Simulation summary

DFT-PBEsol run on Ga3Al2P3As2 (R3m) finished: mean electron mass = 0.35 electron masses
DFT-PBEsol run on LaGdCuO4 (Cmcm) finished: density of states within about 0.4 eV of the Fermi level = 0.162 states/eV per atom, spin polarisation near the Fermi level = 18.84 %, largest spin moment on one atom = 6.764 μB
DFT-PBEsol run on alpha-yttrium trialuminide, -1.2% (0001) biaxial strain (remark: without LO-TO splitting) finished: top optical phonon = 326 cm⁻¹
DFT-PBEsol run on MgCdCo2O4 (Pm) (remark: not the ground state) finished: volume = 13 Å³ per atom
PET-OMat-S (machine-learned potential) run on Li4Mn3NiO8 (R-3m) (remark: not the ground state) finished: lowest optical phonon at the zone centre (negative if imaginary) = -384.1 cm⁻¹
DFT-PBE run on NbRh3 (Pm-3m) (remark: without LO-TO splitting) finished: top optical phonon = 211 cm⁻¹
DFT-PBEsol run on Sc2InGaO6 (R3) finished: lowest optical phonon at the zone centre (negative if imaginary) = 161.3 cm⁻¹
DFT-PBEsol run on O3Br, isolated sheet finished: calculated band gap = 0.9 eV
PBE+U run on Zn2Cr2Ta2O9 (C2) finished: lattice constant a = 9.205 Å, lattice constant b = 5.280 Å, lattice constant c = 14.58 Å, β of the conventional cell = 90.40 °
MACE-MPA-0+D3(BJ) (machine-learned potential) run on trigonal Se (P3121), +2% biaxial strain in the (0001) plane finished: lowest optical phonon at the zone centre (negative if imaginary) = 79.66 cm⁻¹
DFT-PBE run on InVO3 (R32) finished: density of states within about 0.2 eV of the Fermi level = 0.483 states/eV per atom, spin polarisation near the Fermi level = 98.37 %
DFT-PBE run on PtBi2 (P31m), -1% biaxial strain in the (0001) plane finished: strain normal to the (0001) plane = 1.263 %